Calculated properties

Within DD-RSH-CAM, P on Al's site in Ga7AlP8 in F-43m is found to have a (+2/+1) thermodynamic transition level above the valence band edge of 1.15 eV, a (+2/+1) thermodynamic transition level below the conduction band edge of 1.19 eV, a (+1/0) thermodynamic transition level above the valence band edge of 1.45 eV, a (+1/0) thermodynamic transition level below the conduction band edge of 0.88 eV, a (0/-1) thermodynamic transition level above the valence band edge of 2.07 eV and a (0/-1) thermodynamic transition level below the conduction band edge of 0.27 eV.
Mg vacancy in MgZnSe2 in Pmc21 was studied in r²SCAN+rVV10 with HSE06 band edges, where its (-1/-2) thermodynamic transition level above the valence band edge equals 1.52 eV and its (-1/-2) thermodynamic transition level below the conduction band edge equals 1.48 eV.
W_Ta in M-LiTa3O8 (site multiplicity 4, Wyckoff letter e, coordinates 0 0.67 0.25) was studied in HSE06, where its (+1/0) thermodynamic transition level above the valence band edge equals 3.60 eV, its (+1/0) thermodynamic transition level below the conduction band edge equals 1.38 eV, its (0/-1) thermodynamic transition level above the valence band edge equals 3.99 eV, its (0/-1) thermodynamic transition level below the conduction band edge equals 0.99 eV, its (-1/-2) thermodynamic transition level above the valence band edge equals 4.63 eV and its (-1/-2) thermodynamic transition level below the conduction band edge equals 0.36 eV.
F_O in I1 La1 O9 V2 in Pbcm, orthorhombic (Wyckoff 4d, x = 0.48, y = 1.0, z = 0.25) was studied in HSE06, where its (+1/0) thermodynamic transition level above the valence band edge equals 3.03 eV, its (+1/0) thermodynamic transition level below the conduction band edge equals 0.93 eV, its (0/-1) thermodynamic transition level above the valence band edge equals 3.03 eV and its (0/-1) thermodynamic transition level below the conduction band edge equals 0.92 eV.
Within PBE0, the N_i–N_i center in monoclinic HfO2 in P21/c, monoclinic is found to have a (+4/+2) thermodynamic transition level above the valence band edge of 1.40 eV, a (+2/0) thermodynamic transition level above the valence band edge of 2.28 eV, a (0/-1) thermodynamic transition level above the valence band edge of 3.72 eV and a (-1/-2) thermodynamic transition level above the valence band edge of 3.78 eV.
Cu_Ta in Ag1 Cu2 Se4 Ta1 in P-42m, tetragonal was studied in HSE06 (remark: further charges may be stable), where its (0/-1) thermodynamic transition level above the valence band edge equals 0.54 eV, its (0/-1) thermodynamic transition level below the conduction band edge equals 1.77 eV, its (-1/-2) thermodynamic transition level above the valence band edge equals 1.62 eV, its (-1/-2) thermodynamic transition level below the conduction band edge equals 0.70 eV, its (-2/-3) thermodynamic transition level above the valence band edge equals 2.26 eV and its (-2/-3) thermodynamic transition level below the conduction band edge equals 0.05 eV.
Within r²SCAN with HSE06 band edges, S vacancy in GeS2 in I-42d is found to have a (+2/0) thermodynamic transition level above the valence band edge of 0.85 eV, a (+2/0) thermodynamic transition level below the conduction band edge of 2.85 eV, a (0/-1) thermodynamic transition level above the valence band edge of 2.28 eV, a (0/-1) thermodynamic transition level below the conduction band edge of 1.42 eV, a (-1/-2) thermodynamic transition level above the valence band edge of 2.60 eV and a (-1/-2) thermodynamic transition level below the conduction band edge of 1.10 eV.
H_i in Cu1 S1 Sc1 Se2 Sr1 in Cmcm, orthorhombic was studied in r²SCAN with HSE06 band edges, where its (+1/-1) thermodynamic transition level above the valence band edge equals 1.13 eV and its (+1/-1) thermodynamic transition level below the conduction band edge equals 0.48 eV.
Ni_V in Bi4 O11 V2 in P-1, triclinic was studied in HSE06, where its (+2/0) thermodynamic transition level above the valence band edge equals 0.73 eV, its (+2/0) thermodynamic transition level below the conduction band edge equals 2.57 eV, its (0/-2) thermodynamic transition level above the valence band edge equals 1.43 eV, its (0/-2) thermodynamic transition level below the conduction band edge equals 1.87 eV, its (-2/-3) thermodynamic transition level above the valence band edge equals 1.45 eV and its (-2/-3) thermodynamic transition level below the conduction band edge equals 1.85 eV.
The Ga_In–Ti_In center in bixbyite In2O3 was studied in r2SCAN, where its (+2/+1) thermodynamic transition level above the valence band edge equals -0.26 eV.
Mg_Na in H6 Na1 Ru1 Y1 in F-43m, cubic was studied in DD-RSH-CAM, where its (+1/0) thermodynamic transition level above the valence band edge equals 5.01 eV and its (+1/0) thermodynamic transition level below the conduction band edge equals 0.07 eV.
Li_Ca in Ca1 Ga2 Se4 in Fddd, orthorhombic (16g site at (0.12, 0.12, 0.37)) was studied in r²SCAN with HSE06 band edges (remark: further charges may be stable), where its (0/-1) thermodynamic transition level above the valence band edge equals 0.43 eV and its (0/-1) thermodynamic transition level below the conduction band edge equals 2.60 eV.
Within HSE06, N on O's site in TaOI2 in C2/m is found to have a (0/-1) thermodynamic transition level above the valence band edge of 0.58 eV and a (0/-1) thermodynamic transition level below the conduction band edge of 1.10 eV.
Within HSE06, N_O in B2 Mg1 O5 Sr1 in P21/c, monoclinic (site multiplicity 4, Wyckoff letter e, coordinates 0.28 0.08 0.55) is found to have a (+1/0) thermodynamic transition level above the valence band edge of 0.87 eV, a (+1/0) thermodynamic transition level below the conduction band edge of 5.75 eV, a (0/-1) thermodynamic transition level above the valence band edge of 2.40 eV and a (0/-1) thermodynamic transition level below the conduction band edge of 4.22 eV.
Ge_i in LiNbO3-type ZnGeO3 in R3c, rhombohedral was studied in DD-RSH-CAM (remark: further charges may be stable), where its (+4/+2) thermodynamic transition level above the valence band edge equals 3.73 eV, its (+4/+2) thermodynamic transition level below the conduction band edge equals 1.22 eV, its (+2/+1) thermodynamic transition level above the valence band edge equals 3.94 eV, its (+2/+1) thermodynamic transition level below the conduction band edge equals 1.02 eV, its (+1/0) thermodynamic transition level above the valence band edge equals 4.38 eV and its (+1/0) thermodynamic transition level below the conduction band edge equals 0.58 eV.
Within r²SCAN with HSE06 band edges, C on O's site in SrGeO3 in P-1 (site 2i at 0.31 0.63 0.67) (remark: further charges may be stable) is found to have a (-1/-2) thermodynamic transition level above the valence band edge of 3.71 eV and a (-1/-2) thermodynamic transition level below the conduction band edge of 1.53 eV.